Simulation summary

We ran DFT (r2SCAN) on a Zn atom (bonded to 4 O; 2.71 Å from the defect) at interstitial H (charge +1; as a hydroxyl; nearest metals Ga at 2.4 Å, In at 2.6 Å, Zn at 2.7 Å, Zn at 2.7 Å and Ga at 2.9 Å) in a-InGaZnO<sub>4</sub> model prepared by cooling at 3 K/ps (remark: not checked against measurements; a learned potential made the glass; without the cell's charged background, about 0.2 eV higher per unit of positive charge; with the core hole its sign may differ) and found that its Zn 1s binding energy shift without final-state effects, relative to the Zn average in the defect-free film is -0.24 eV and its initial-state Zn 1s core-level shift (CLS) from the same atom's binding energy in the pristine structure is -0.19 eV. When a Zn atom (bonded to 5 O; 2.65 Å from the defect) at an O vacancy holding two H (charge +2; as one H on metal and a hydroxyl; the missing O was bonded to 2 In and 1 Ga; nearest metals In at 2.1 Å, In at 2.4 Å, Ga at 2.4 Å, Ga at 3.2 Å and Zn at 3.5 Å) in amorphous In-Ga-Zn-O (In:Ga:Zn = 3:1:2) is calculated with DFT (r2SCAN) (remark: not checked against measurements; a learned potential made the glass; without the cell's charged background, about 0.2 eV higher per unit of positive charge; with the core hole its sign may differ), the Zn 1s binding energy shift without final-state effects, relative to the Zn average in the defect-free film is 0.20 eV and the initial-state Zn 1s core-level shift (CLS) from the same atom's binding energy in the pristine structure is 0.17 eV. When a Zn atom (bonded to 4 O; 3.50 Å from the defect) at an O vacancy (charge 0; the missing O was bonded to 2 In and 2 Zn; nearest metals Zn at 1.6 Å, Zn at 1.8 Å, In at 1.9 Å, In at 2.8 Å and Zn at 2.9 Å) in non-crystalline In-Zn oxide of metal composition In:Zn = 1:3 is calculated with DFT (r2SCAN) (remark: not checked against measurements; a learned potential made the glass; with the core hole its sign may differ), the Zn 1s binding energy shift without final-state effects, relative to the Zn average in the defect-free film is 0.30 eV and the initial-state Zn 1s core-level shift (CLS) from the same atom's binding energy in the pristine structure is -0.02 eV. We ran DFT (r2SCAN) on a Zn atom (bonded to 4 O; 3.58 Å from the defect) at an O vacancy (charge 0; the missing O was bonded to 2 In, 1 Ga and 1 Zn; nearest metals Ga at 1.8 Å, In at 2.1 Å, In at 2.1 Å, Zn at 2.5 Å and Ga at 3.5 Å) in amorphous In-Ga-Zn-O (In:Ga:Zn = 5:1:3) (remark: not checked against measurements; a learned potential made the glass; with the core hole its sign may differ) and found that its Zn 1s binding energy shift without final-state effects, relative to the Zn average in the defect-free film is 0.15 eV and its initial-state Zn 1s core-level shift (CLS) from the same atom's binding energy in the pristine structure is 0.12 eV. When a Zn atom (bonded to 4 O; 3.50 Å from the defect) at an O vacancy holding one H (charge +1; as H on metal; the missing O was bonded to 1 In and 3 Zn; nearest metals Zn at 1.9 Å, Zn at 2.0 Å, In at 2.4 Å, Zn at 2.8 Å and Zn at 3.1 Å) in non-crystalline In-Zn oxide of metal composition In:Zn = 1:5 is calculated with DFT (r2SCAN) (remark: not checked against measurements; a learned potential made the glass; without the cell's charged background, about 0.2 eV higher per unit of positive charge; with the core hole its sign may differ), the Zn 1s binding energy shift without final-state effects, relative to the Zn average in the defect-free film is -0.15 eV and the initial-state Zn 1s core-level shift (CLS) from the same atom's binding energy in the pristine structure is 0.13 eV. We ran DFT (r2SCAN) on a Zn atom (bonded to 4 O; 3.37 Å from the defect) at interstitial H (charge -1; as H on metal; nearest metals Zn at 1.8 Å, In at 1.9 Å, Zn at 2.4 Å, In at 3.3 Å and Zn at 3.4 Å) in amorphous In-Ga-Zn-O (In:Ga:Zn = 2:1:2) (remark: not checked against measurements; a learned potential made the glass; usually not the lowest form at this charge; without the cell's charged background, about 0.2 eV higher per unit of positive charge; with the core hole its sign may differ) and found that its Zn 1s binding energy shift without final-state effects, relative to the Zn average in the defect-free film is 0.11 eV and its initial-state Zn 1s core-level shift (CLS) from the same atom's binding energy in the pristine structure is 0.02 eV. We ran DFT (r2SCAN) on a Zn atom (bonded to 5 O; 2.70 Å from the defect) at an O vacancy holding one H (charge -1; as H on metal; the missing O was bonded to 1 Ga and 2 Zn; nearest metals Ga at 1.5 Å, Zn at 1.7 Å, Zn at 1.8 Å, Zn at 2.7 Å and Ga at 3.3 Å) in amorphous In-Ga-Zn-O (In:Ga:Zn = 1:3:6) (remark: not checked against measurements; a learned potential made the glass; metals trap two of the electrons, and in HSE06 such forms are almost never as stable as charge +1; without the cell's charged background, about 0.2 eV higher per unit of positive charge; with the core hole its sign may differ) and found that its Zn 1s binding energy shift without final-state effects, relative to the Zn average in the defect-free film is -0.23 eV and its initial-state Zn 1s core-level shift (CLS) from the same atom's binding energy in the pristine structure is 0.21 eV. When a Zn atom (bonded to 5 O; 3.23 Å from the defect) at interstitial H (charge -1; as H on metal; nearest metals In at 1.9 Å, In at 1.9 Å, In at 2.8 Å, Zn at 3.0 Å and Zn at 3.2 Å) in amorphous In-Ga-Zn-O (In:Ga:Zn = 5:1:6) is calculated with DFT (r2SCAN) (remark: not checked against measurements; a learned potential made the glass; usually not the lowest form at this charge; without the cell's charged background, about 0.2 eV higher per unit of positive charge; with the core hole its sign may differ), the Zn 1s binding energy shift without final-state effects, relative to the Zn average in the defect-free film is -0.08 eV and the initial-state Zn 1s core-level shift (CLS) from the same atom's binding energy in the pristine structure is 0.24 eV. We ran DFT (r2SCAN) on a Zn atom (bonded to 3 O; to 4 O without the defect; 1.92 Å from the defect) at an O vacancy (charge 0; the missing O was bonded to 4 Zn; nearest metals Zn at 1.4 Å, Zn at 1.9 Å, Zn at 1.9 Å, Ga at 3.3 Å and Zn at 3.5 Å) in non-crystalline Ga-Zn oxide of metal composition Ga:Zn = 1:5 (remark: not checked against measurements; a learned potential made the glass; with the core hole its sign may differ) and found that its Zn 1s binding energy shift without final-state effects, relative to the Zn average in the defect-free film is 0.43 eV and its initial-state Zn 1s core-level shift (CLS) from the same atom's binding energy in the pristine structure is 0.55 eV. When a Zn atom (bonded to 4 O and 1 H; to 4 O without the defect; 1.71 Å from the defect) at an O vacancy holding one H (charge -1; as H on metal; the missing O was bonded to 4 Zn; nearest metals Zn at 1.1 Å, Zn at 1.6 Å, Zn at 2.2 Å, Zn at 3.2 Å and Zn at 3.3 Å) in amorphous In-Ga-Zn oxide (In:Ga:Zn = 1:1:4) is calculated with DFT (r2SCAN) (remark: not checked against measurements; a learned potential made the glass; metals trap two of the electrons, and in HSE06 such forms are almost never as stable as charge +1; includes a lasting rearrangement of the glass; without the cell's charged background, about 0.2 eV higher per unit of positive charge; with the core hole its sign may differ), the Zn 1s binding energy shift without final-state effects, relative to the Zn average in the defect-free film is 0.24 eV and the initial-state Zn 1s core-level shift (CLS) from the same atom's binding energy in the pristine structure is 0.53 eV. When a Zn atom (bonded to 4 O; 3.05 Å from the defect) at interstitial H (charge -1; as a hydroxyl; nearest metals Zn at 2.3 Å, In at 2.5 Å, In at 2.6 Å, In at 2.8 Å and In at 2.8 Å) in non-crystalline In-Zn oxide of metal composition In:Zn = 1:1 is calculated with DFT (r2SCAN) (remark: not checked against measurements; a learned potential made the glass; metals trap two of the electrons, and in HSE06 such forms are almost never as stable as charge +1; includes a lasting rearrangement of the glass; without the cell's charged background, about 0.2 eV higher per unit of positive charge; with the core hole its sign may differ), the Zn 1s binding energy shift without final-state effects, relative to the Zn average in the defect-free film is 0.27 eV and the initial-state Zn 1s core-level shift (CLS) from the same atom's binding energy in the pristine structure is 0.01 eV. When a Zn atom (bonded to 3 O; to 4 O without the defect; 1.49 Å from the defect) at an O vacancy (charge 0; the missing O was bonded to 4 Zn; nearest metals Zn at 1.5 Å, Zn at 1.5 Å, Zn at 1.8 Å, Ga at 2.9 Å and Zn at 3.0 Å) in amorphous Ga-Zn oxide (Ga:Zn = 1:2) is calculated with DFT (r2SCAN) (remark: not checked against measurements; a learned potential made the glass; with the core hole its sign may differ), the Zn 1s binding energy shift without final-state effects, relative to the Zn average in the defect-free film is 0.40 eV and the initial-state Zn 1s core-level shift (CLS) from the same atom's binding energy in the pristine structure is 0.45 eV. When a Zn atom (bonded to 4 O and 1 H; to 5 O without the defect; 1.84 Å from the defect) at an O vacancy holding one H (charge +1; as H on metal; the missing O was bonded to 1 In and 2 Zn; nearest metals Zn at 2.0 Å, Zn at 2.2 Å, In at 2.5 Å, Zn at 3.0 Å and In at 3.1 Å) in amorphous In-Ga-Zn-O (In:Ga:Zn = 2:1:3) is calculated with DFT (r2SCAN) (remark: not checked against measurements; a learned potential made the glass; without the cell's charged background, about 0.2 eV higher per unit of positive charge; with the core hole its sign may differ), the Zn 1s binding energy shift without final-state effects, relative to the Zn average in the defect-free film is -0.13 eV and the initial-state Zn 1s core-level shift (CLS) from the same atom's binding energy in the pristine structure is 0.41 eV. When a Zn atom (neighbours O at 1.94, 1.96 and 2.24 Å; H at 1.59 Å; nearest metal Ga at 2.91 Å; 1.59 Å from the defect) at interstitial H (charge -1; as H on metal; nearest metals Zn at 1.6 Å, Ga at 1.8 Å, In at 3.1 Å, Ga at 3.2 Å and Ga at 3.2 Å) in amorphous In-Ga-Zn-O (In:Ga:Zn = 1:2:1) is calculated with DFT (r2SCAN) (remark: not checked against measurements; a learned potential made the glass; usually not the lowest form at this charge; without the cell's charged background, about 0.2 eV higher per unit of positive charge; with the core hole its sign may differ), the Zn 1s binding energy shift without final-state effects, relative to the Zn average in the defect-free film is 0.39 eV and the initial-state Zn 1s core-level shift (CLS) from the same atom's binding energy in the pristine structure is 0.27 eV. We ran DFT (r2SCAN) on a Zn atom (bonded to 5 O; 3.38 Å from the defect) at interstitial H (charge -1; as a hydroxyl; nearest metals Ga at 2.4 Å, Ga at 2.5 Å, Zn at 2.5 Å, Ga at 2.7 Å and Ga at 2.9 Å) in non-crystalline Ga-Zn oxide of metal composition Ga:Zn = 1:1 (remark: not checked against measurements; a learned potential made the glass; metals trap two of the electrons, and in HSE06 such forms are almost never as stable as charge +1; includes a lasting rearrangement of the glass; without the cell's charged background, about 0.2 eV higher per unit of positive charge; with the core hole its sign may differ) and found that its Zn 1s binding energy shift without final-state effects, relative to the Zn average in the defect-free film is -0.55 eV and its initial-state Zn 1s core-level shift (CLS) from the same atom's binding energy in the pristine structure is 0.07 eV. When a Zn atom (neighbours O at 1.91, 1.94 and 2.04 Å; H at 1.68 Å; nearest metal Zn at 2.72 Å; 1.68 Å from the defect) at an O vacancy holding one H (charge +1; as H on metal; the missing O was bonded to 1 In, 1 Ga and 2 Zn; nearest metals Zn at 2.0 Å, Zn at 2.0 Å, In at 2.2 Å, Ga at 2.5 Å and Zn at 3.4 Å) in amorphous In-Ga-Zn-O (In:Ga:Zn = 1:1:2) is calculated with DFT (r2SCAN) (remark: not checked against measurements; a learned potential made the glass; without the cell's charged background, about 0.2 eV higher per unit of positive charge; with the core hole its sign may differ), the Zn 1s binding energy shift without final-state effects, relative to the Zn average in the defect-free film is 0.95 eV and the initial-state Zn 1s core-level shift (CLS) from the same atom's binding energy in the pristine structure is 0.87 eV.